When Ga4TeSe2S in P2/m is calculated with PBE+D4 (remark: doubtful: it includes the strain energy of another functional's geometry), the E_f is -0.53 eV atom⁻¹.
When a two-dimensional structure of FeOCl-type titanium nitride iodide (1L) is calculated with PBE+D3(BJ), the E_f is -1.30 eV atom⁻¹.
When 6R-tantalum disulfide in R3m, #160 is calculated with MACE-MPA-0 (machine-learned potential) (remark: doubtful: it includes the strain energy of another functional's geometry), the E_f is -1.02 eV atom⁻¹. In experiments on TaS2 (phase not stated), the formation enthalpy is -354 kJ/mol, or -1.223 eV/atom (298.15 K).
When orthorhombic Ag2SO4 in Fddd is calculated with DFT-LDA (remark: doubtful: it includes the strain energy of another functional's geometry), the E_f is -1.03 eV atom⁻¹. In the lab, Ag2SO4 (Fddd) shows a formation enthalpy of -715 kJ/mol (orthorhombic, 298 K).
We ran MACE-MPA-0+D3(BJ) (machine-learned potential) on PbAl2SnO6 in R3, #146 and found that its E_f is -2.30 eV atom⁻¹.
When Pd4SiGe3 in P21/m, #11 is calculated with optB86b-vdW (remark: doubtful: it includes the strain energy of another functional's geometry), the E_f is -0.47 eV atom⁻¹.
When ZrHf3O8 in C2/m, #12 is calculated with SCAN (remark: doubtful: it includes the strain energy of another functional's geometry), the E_f is -3.85 eV atom⁻¹.
When zircon-type ScPO4 in I41/amd is calculated with MACE-MPA-0 (machine-learned potential), the E_f is -3.07 eV atom⁻¹.
When YAlInN3 in P3m1, #156 is calculated with PET-OMAD-S (machine-learned potential), the E_f is -0.87 eV atom⁻¹.
When a two-dimensional structure of GaCCl in P-3m1, #164 (1L) is calculated with rev-vdW-DF2, the E_f is -0.15 eV atom⁻¹.
When MgCdCaO3 in C2/m, #12 is calculated with SevenNet-0 (machine-learned potential), the E_f is -2.17 eV atom⁻¹.
When Pt2SiGe in Pmc21, #26 is calculated with rev-vdW-DF2 (remark: doubtful: it includes the strain energy of another functional's geometry), the E_f is -0.49 eV atom⁻¹.
When In5GaAs3P3 in Pm, #6 is calculated with WC (remark: doubtful: it includes the strain energy of another functional's geometry), the E_f is -0.21 eV atom⁻¹.
When Pt4Ni3PdSi8 in Pm is calculated with PET-OMat-S (machine-learned potential), the E_f is -0.57 eV atom⁻¹.
We ran DFT-LDA on Zr3N4 in Fd-3m (remark: doubtful: it includes the strain energy of another functional's geometry) and found that its E_f is -1.86 eV atom⁻¹.
When Zr3V in Fm-3m, #225 is calculated with GGA-PBEsol (remark: doubtful: it includes the strain energy of another functional's geometry), the E_f is 0.20 eV atom⁻¹.